Computed values

[harmonic transition-state theory on optB88-vdW//rev-vdW-DF2] the reaction CHNH* → CNH* + H* on Si-terminated NbSi2(10-12) (remark: the same calculation in rev-vdW-DF2 missed its lab check on barriers): 200 °C forward rate constant, log10(k/s⁻¹) = 2.8, 300 °C forward rate constant, log10(k/s⁻¹) = 4.6, 400 °C forward rate constant, log10(k/s⁻¹) = 5.9, log10 of the backward rate constant in site⁻¹ s⁻¹ at 300 °C and unit coverages = 2.6
[harmonic transition-state theory on rev-vdW-DF2] the reaction TaNBr2* → TaBr2* + N* on N-terminated ε-TaN(10-11) (remark: this method missed its lab check on barriers; the saddle has no imaginary mode on a rigid slab): 200 °C forward rate constant, log10(k/s⁻¹) = -4.1, 300 °C forward rate constant, log10(k/s⁻¹) = -1.1, 400 °C forward rate constant, log10(k/s⁻¹) = 1.1, log10 of the backward rate constant in site⁻¹ s⁻¹ at 300 °C and unit coverages = 9.1